Simulation summary

Compound	Symmetry	Case	Theory	Remark	Substitution energy [eV]
Nb3Al8	C2/m, #12	Al-site Ge (Ge(Al)) (site 2 of 4), 1/24 substitution	r2SCAN	doubtful: it includes the strain energy of another functional's geometry	0.3
schafarzikite-type zinc antimonite	-	Zn-site Al (Al(Zn)), 1/4 substitution	r2SCAN	-	-2.8
InGa3As4	Amm2, #38	In-site Hg (Hg(In)), 1/4 substitution	LDA	doubtful: it includes the strain energy of another functional's geometry	1.1
GeSi7	Pm, #6	Si-site Ga (Ga(Si)) (site 7 of 7), 1/28 substitution	r2SCAN	-	0.5
3R-tungsten disulfide	-	W-site In (In(W)), 1/16 substitution	PET-OMat-S+D3(BJ) (machine-learned potential)	-	4.2
WMoS2Te2	P3m1, #156	W-site Fe (Fe(W)), 1/4 substitution	rev-vdW-DF2	-	1.4
ScCu2	I4/mmm, #139	Cu-site Ag (Ag(Cu)), 1/18 substitution	PBE	-	0.1
2H-tantalum disulfide	-	S-site Bi (Bi(S)), 1/16 substitution	PBE+D3(BJ)	-	2.2
Si4GeC3	P-43m	P substituting for Ge, 1 in 4	PBEsol	doubtful: it includes the strain energy of another functional's geometry	-2.5
Ge3Si	P3m1, #156	Si-site C (C(Si)) (site 1 of 2), 1/8 substitution	LDA	doubtful: it includes the strain energy of another functional's geometry	2.6
Cd2HgTe3	Pm, #6	Cd-site In (In(Cd)) (site 4 of 4), 1/8 substitution	WC	doubtful: it includes the strain energy of another functional's geometry	0.7
cubic gallium nitride	-	Ga-site Hg (Hg(Ga)), 1/16 substitution	SCAN	doubtful: it includes the strain energy of another functional's geometry	5.3
CdHgTe2	R3m	Al substituting for Hg, 1 in 7	r2SCAN	doubtful: it includes the strain energy of another functional's geometry	-0.2
Hf2TiC3	P-3m1, #164	C-site N (N(C)) (next to 3 Hf and 3 Ti), 1/12 substitution	PET-OMat-S (machine-learned potential)	-	-2.2
W4MoN5	P-6m2, #187	N-site C (C(N)) (site 1 of 3), 1/20 substitution	PBEsol	-	-0.3
Ge2SbAuTe5	P3m1	Al substituting for Ge (site 1 of 2), 1 in 8	r2SCAN	doubtful: it includes the strain energy of another functional's geometry	-0.9
boron nitride (BN)	-	N-site O (O(N)) in a sheet, 1/16 substitution	SevenNet-0+D3(BJ) (machine-learned potential)	-	-1.8
HfTiSSe3	P3m1, #156	Se-site Sb (Sb(Se)) (site 3 of 3), 1/12 substitution	r2SCAN+rVV10	doubtful: it includes the strain energy of another functional's geometry	2.2
Zn6S2Se3Te	P3m1, #156	Se-site P (P(Se)) (site 1 of 3), 1/9 substitution	PBEsol	-	1.6
SrCdF4	R-3m	Sc substituting for Sr, 1 in 4	PBEsol	-	0.7
GaAl5N6	Cm, #8	Al-site Sn (Sn(Al)) (site 2 of 5), 1/10 substitution	LDA	doubtful: it includes the strain energy of another functional's geometry	5.8
2H-lead iodide	-	Pb-site Bi (Bi(Pb)), (0001)-oriented, in-plane biaxial strain of -0.75%, 1 of 9 sites doped	LDA	doubtful: it includes the strain energy of another functional's geometry	1.6
pyrargyrite (silver thioantimonite)	R3c, #161	Sb-site Mg (Mg(Sb)), 1/4 substitution	LDA	doubtful: it includes the strain energy of another functional's geometry	-1.2
Al6P5N	P31m	C substituting for P (site 1 of 2), 1 in 15	MACE-MPA-0 (machine-learned potential)	-	1.4